## Al(CH3)Cl* → Al(CH3)* + Cl* on the Al-terminated Al3Ti(110) surface
harmonic transition-state theory on rev-vdW-DF2 results
remark: this method missed its lab check on barriers
log10 kf(200 °C) in s⁻¹: 10.4
log10 kf(300 °C) in s⁻¹: 10.8
log10 kf(400 °C) in s⁻¹: 11.1
300 °C reverse rate constant per site at unit coverages, log10(k/s⁻¹): 12.4

## elementary step Ir(CH2CHCH2)3* + H* → Ir(CH2CHCH2)2* + CH3CHCH2* on Ir(211)
harmonic transition-state theory on RPBE//rev-vdW-DF2 results
remark: a much lower path may exist; only an estimate, as no saddle converged
log10 of the forward rate constant in site⁻¹ s⁻¹ at 200 °C and unit coverages: -6.0
log10 of the forward rate constant in site⁻¹ s⁻¹ at 300 °C and unit coverages: -2.5
log10 of the forward rate constant in site⁻¹ s⁻¹ at 400 °C and unit coverages: -0.1
300 °C reverse rate constant per site at unit coverages, log10(k/s⁻¹): -12.0